Calculated properties

crystal	space group	method	ΔHf [eV/atom]	experimental value
Nb4W5	No. 229	r²SCAN	-0.04	-
VMoO5	C2/m	r²SCAN+U	-2.13	-
Ir2SnSb	No. 59	r²SCAN	-0.27	-
Ba2ZrTiO6	No. 225	HSE	-3.32	-
Sr3Ge2	No. 127	r²SCAN	-0.59	-
ErPdSb	No. 216	r²SCAN	-1.25	-
Cs2SiF6	No. 225	r²SCAN+rVV10	-3.48	formation enthalpy = -2801 kJ/mol (298 K)
AgTaTeO6	No. 149	HSE	-1.52	-